Computed values

Task: estimate the PBE+D3(BJ) result for Li4SnSiAs4 in Amm2, No. 38.
Answer: ΔHf -0.10 eV per atom

Q: What does MACE-MPA-0 (machine-learned potential) give for CaZrBi2 in R-3m, No. 166?
A: The ΔHf is -0.56 eV per atom.

Q: What does PBE give for Zn6SeTe5 in P-3m1, No. 164?
A: The ΔHf is -0.19 eV per atom.

Q: What does PBE give for NbTiSi2 in Pmmm, No. 47?
A: The ΔHf is -0.44 eV per atom.

Q: What does PET-OMat-S (machine-learned potential) give for Ag3Ga5 in Amm2, No. 38?
A: The ΔHf is 0.00 eV per atom.

Task: estimate the PBE+rVV10L result for YNbO4 in Pmn21, No. 31 (remark: doubtful: it includes the strain energy of another functional's geometry).
Answer: ΔHf -2.97 eV per atom

Q: What does MACE-MPA-0 (machine-learned potential) give for Ti3CN2 in I4/mmm?
A: The ΔHf is -1.53 eV per atom.

Task: estimate the SevenNet-l3i5 (machine-learned potential) result for Hf2TiO6 in P-3m1, No. 164.
Answer: ΔHf -3.22 eV per atom

Q: What does r2SCAN give for Ga4AlBN6 in P3m1, No. 156?
A: The ΔHf is -0.72 eV per atom.

Task: estimate the PBE result for Nb4CrGe3 in I4/mcm.
Answer: ΔHf -0.40 eV per atom

Q: What does AM05 give for CaHfH6 in R-3m, No. 166 (remark: doubtful: it includes the strain energy of another functional's geometry)?
A: The ΔHf is -0.40 eV per atom.

Task: estimate the PBEsol result for CoAg in P-6m2 (spins ferromagnetic).
Answer: ΔHf 0.46 eV per atom